{"compound": "Nb2V", "space_group": "P-3m1, no. 164", "method": "r2SCAN+D4", "density ρ [g/cc]": 7.84, "decomposition energy ΔE_d (compound minus competing phases) [meV atom⁻¹]": 76, "density of states at the Fermi level [per eV per atom]": 1.12}